{"formula": "ZrN", "sg": "P63/mmc", "case": "-1.5% biaxial strain in the (11-20) plane, other dimensions held", "xc": "DFT-LDA", "remark": "doubtful", "mean Fermi velocity [10⁵ m/s]": 5.005}